DFT results

crystal  system  functional  remark  net s spin on the atom (in its PAW sphere) [electrons]  net p spin on the atom (in its PAW sphere) [electrons]  net d spin on the atom (in its PAW sphere) [electrons]
a-InGaZnO4 model prepared by cooling at 270 K/ps  In atom (neighbours O at 2.04, 2.09, 2.12 and 2.20 Å; nearest metal Ga at 3.26 Å; 2.16 Å from the defect) with the most spin in its sphere at an O vacancy (charge +1; the missing O was bonded to 2 In and 2 Zn; nearest metals Zn at 1.9 Å, In at 2.2 Å, In at 2.3 Å, Zn at 2.5 Å and Zn at 3.2 Å)  HSE06 on r²SCAN geometries  a learned potential made the glass; this form is never the stable one in HSE06  0.059  0.030  0.008